YPdPt4Al2 in No. 139
functional: Eliashberg theory (on r2SCAN's linear response, with PBEsol's spin-orbit correction)
γ (r2SCAN, with SOC correction if any): 4.41 mJ/(mol K²)
superconducting transition temperature from anisotropic Eliashberg theory in r2SCAN, including any correction for spin-orbit coupling: 0.0 K
λ_e-ph: 0.13
superconducting T_c within the isotropic approximation to Eliashberg theory: 0.0 K
electron–phonon coupling constant times mean square phonon energy (r2SCAN, including any spin–orbit correction): 48 meV²
ω_log (r2SCAN, with any SOC correction): 13.8 meV

TlHClF in No. 46, (211) face
functional: r2SCAN+rVV10
surface energy σ: 0.22 J/m2

KSnAs in No. 186
functional: r2SCAN
bulk modulus: 29 GPa

wolframite-type MnMoO4 in No. 13
functional: r2SCAN+U, Reuss's bound at 300 K
r2SCAN+U Reuss bulk modulus B_R at 300 K: 120.5 GPa

Ca6Mg2O in No. 225
functional: r2SCAN
formation energy from the elements: -0.69 eV per atom

Au2ZnAl2 in No. 59
functional: r2SCAN
net spin moment: 0.00 Bohr magnetons per atom

CsLa2Ti2NbO10 in P4mm
functional: r2SCAN
shear modulus G: 51 GPa
Young's modulus (Y): 129 GPa

Ag2ZnSiTe2S2 in No. 5
functional: harmonic phonons in HSE06 (as a correction to r2SCAN's)
HSE06 mean phonon frequency ⟨ω⟩: 168 cm^-1
vibrational zero-point energy (ZPE) with the HSE06 hybrid functional: 31.3 meV per atom
HSE06 frequency of the lowest cell-doubling zone-boundary mode (imaginary modes shown as negative): 27 cm^-1
highest phonon wavenumber from the HSE06 hybrid functional: 517 cm^-1

Li4Ca3P4 in Immm
functional: r2SCAN's bands fitted to HSE06's (with spin-orbit coupling)
HSE06+SOC band gap of the bands used: 0.56 eV

MgPdBi in No. 216
functional: G0W0 from r2SCAN
G0W0 quasiparticle lifetime of electrons 2 eV above the Fermi level: 13.8 fs
λ_IMFP of electrons at an energy of 2 eV (G0W0): 9.6 nm
λ_IMFP of electrons at an energy of 5 eV (G0W0): 2.7 nm
inelastic lifetime τ of 2 eV holes in the G0W0 approximation: 6.2 fs
inelastic mean free path (IMFP) of 2 eV holes from G₀W₀: 3.4 nm

Sc3MoN4 in No. 217, wavelength: 670, thickness: 2500, diameter: 30, bias: 5, gap: HSE06, bands: semilocal
functional: a photodiode's simulation (drift-diffusion, with HSE06's gap and AMSET on r2SCAN's bands)
QE (λ = 670 nm): 100 %

orthorhombic FeS2
functional: r2SCAN+rVV10
shear modulus G: 139 GPa
Young's modulus (Y): 324 GPa
experiment: FeS2 (pyrite, Pa-3): shear modulus 132.5 GPa, Young's modulus 299.9 GPa